First-principles data

We ran PBE on orthorhombic ordered Si₀.₅Ge₀.₅ (Cmc2₁) (remark: doubtful) and found that its mixing energy relative to Ge and Si in the P63/mmc structure is 31.47 meV per atom.